Simulation summary

According to ωB97X-D3(BJ), gaseous Pt(CO)3(py) (name: tricarbonyl(pyridine)platinum) has a Pt partial atomic charge (Hirshfeld) of 0.11 e, a Hirshfeld charge per carbonyl ligand of -0.08 e and a net Hirshfeld charge of the pyridine ligand of 0.13 e.